NaLiCoAlO4 [Cm]; DFT (PBE); energy of mixing from Na2CoAlO4 and Li2CoAlO4 in the C2/m structure 23.45 meV/atom